1. La₂YScO₆ [R3]: r²SCANh calculated band-gap energy 5.43 eV
2. CuClI [P-1], (100) surface, 12.1 Å film: r²SCAN+D4+SOC calculated band-gap energy 0.00 eV
3. HfZrSn [P6̄2m]: DFT-r2SCAN calculated band-gap energy 0.00 eV
4. AgCo₂NiF₈, (010) thin film, thickness ≈ 10 Å, indices referred to the ordered cell: DFT-HSE06 (remark: not the ground state) calculated band-gap energy 0.00 eV
5. Mn₃Pt₂Ni₅(110) [Pmmm], 8.4-Å-thick slab: HSE03 calculated band-gap energy 0.00 eV
6. Pt₂Al(100) [Pnma], 8.1-Å-thick slab: DFT-HSE06 calculated band-gap energy 0.00 eV
7. MnPd₄Cu₃Ni [Fmm2]: DFT-HSE06 calculated band-gap energy 0.00 eV
8. HfPt₂S₃Se₃ [Cm], two-dimensional structure, N = 2 layers: rVV10 calculated band-gap energy 0.47 eV